r2SCAN gives Cu7Mn11O24 (P1) (element: Cu) a mean screening shift of Cu 2p3/2 of -0.37 eV.